InSbSe [Pnma], temperature: 600, bands: hse06, carriers: electrons, doping: 19 | strained cells' stresses (r2SCAN+rVV10) | longitudinal elastic constant supplied to AMSET 33 GPa
K4RuF6 [R-3c] | r2SCAN meta-GGA | mass density 3.39 g/cm3 | formation energy ΔEcp relative to the most competing phases 98 meV atom⁻¹ | E_coh per atom 3.92 eV per atom
PdPtBe4B4 [Pmmm] | r2SCAN meta-GGA | formation energy per atom -0.16 eV per atom
IrSi2 [Fm-3m] | r2SCAN meta-GGA | formation energy per atom -0.53 eV per atom
SnAs2 [Pbam], temperature: 300 | r2SCAN+rVV10 | maximum directional lattice thermal conductivity at room temperature from the Boltzmann transport equation with r2SCAN 16.71 W/mK | r2SCAN-BTE orientationally averaged lattice thermal conductivity at room temperature in the isotopically pure limit 7.09 W/mK | 4-phonon to total scattering rate ratio for heat-carrying modes (phonon BTE, r2SCAN, 300 K) 8.5 % | Λ50 at room temperature (phonon BTE, r2SCAN) 49.3 nm | BTE-calculated LTC along the a axis at room temperature using r2SCAN 1.21 W/mK | lattice thermal conductivity along the b axis at room temperature (BTE, r2SCAN) 2.56 W/mK
Hf2ZrO6 [Imma] | r2SCAN meta-GGA | magnetization M 0.00 μB per atom
GeSbSe [Pnna], temperature: 600, bands: hse06, doping: 19 | r2SCAN's bands fitted to HSE06's (with spin-orbit coupling) | HSE06+SOC band gap of the bands used (negative for band overlap) 1.41 eV
MgSb2Te4 [R-3m], temperature: 600, bands: hse06, carriers: holes, doping: 19 | strained cells' stresses (r2SCAN+rVV10) | longitudinal elastic constant supplied to AMSET 59 GPa
BaNb2Si4O14 [Cmm2] | r2SCAN meta-GGA | cell volume per atom 14.9 Å³ per atom
ScSiTe3 [R-3], temperature: 300 | r2SCAN+rVV10 | lattice thermal conductivity κL in the c direction at room temperature from the phonon BTE with the r2SCAN functional 1.18 W/mK
α-ZrSi [Pnma] | r2SCAN meta-GGA | magnetization M 0.00 μB per atom
RbGaSi7P2 [Pm] | HSE06 hybrid DFT | magnetization M 0.00 μB per atom
SmEr9Bi2Pt2Sn7Ge3O42 [P-3m1] | r2SCAN meta-GGA | cell volume per atom 12.2 Å³ per atom
Li3Y13O10N6 [P4/mmm] | r2SCAN meta-GGA | lowest plasma energy ħω_p over all polarisations 2.59 eV | plasma frequency anisotropy ωp,mid/ωp,max along the principal axes 1 | solar-weighted absorptance of a planar surface 47 % | T_vis (daylight, 10 nm thick film) 88 % | −Re(ε)/Im(ε) at a wavelength of 633 nm 0.23 | 633 nm reflectivity 25 %
Bi3S4Cl [C2/m], (100) surface | r2SCAN meta-GGA | surface energy 0.08 J/m^2
(331) lanthanum stannate surface [Fd-3m] | r2SCAN meta-GGA (remark: may be polar) | surface energy 1.42 J/m^2
CsTlAg2Mn6Te8 [Pmc21] | r2SCAN+rVV10 | magnetization M 0.00 μB per atom
ScRu2Si2 [I4/mmm] | r2SCAN meta-GGA | formation energy per atom -0.85 eV per atom
(11-20) ZnGa2ON2 surface [P3m1] | r2SCAN meta-GGA | surface energy 1.75 J/m^2
(001) zinc gallium telluride surface [I-42m] | r2SCAN meta-GGA | surface energy 0.37 J/m^2
Mo2SiSe2S4 [P-3m1] | r2SCAN+rVV10 | bulk modulus B0 51 GPa
Li2Zr3N4 [R-3m] | r2SCAN, for the best-conducting or the mean polarisation | lowest plasmon energy ħω_p (highest-conductivity or averaged polarization) 2.31 eV
CaTi2SnO6 [R3] | Meep, on r2SCAN with the gap of HSE06 | metalens zone efficiency at 633 nm 61 %
GeSe2S8O18F6 [P-1] | r2SCAN+D4 | shear elastic modulus 7 GPa | modulus of elasticity in tension 17 GPa
Na3TlF6 [Pna21] | r2SCAN meta-GGA | mass density 4.76 g/cm3 | formation energy ΔEcp relative to the most competing phases 14 meV atom⁻¹ | E_coh per atom 3.65 eV per atom
KHgZnF6 [F-43m] | r2SCAN meta-GGA | formation energy per atom -2.10 eV per atom
LaZn3As3 [Pnma] | HSEsol | magnetization M 0.00 μB per atom
LiMg2Sc2AsS4 [C2/m] | r2SCAN+rVV10 | shear elastic modulus 50 GPa | modulus of elasticity in tension 122 GPa
thionyl fluoride [P21/c] | HSE06+D3 | cell volume per atom 16.7 Å³ per atom
Sr3MgGe2O8 [C2/c] | r2SCAN meta-GGA | cell volume per atom 13.5 Å³ per atom
NaBa2InTe3 [R3m] | r2SCAN meta-GGA | cell volume per atom 40.5 Å³ per atom
Al4Rh2O9 [P-3c1] | HSE06 hybrid DFT | formation energy per atom -2.37 eV per atom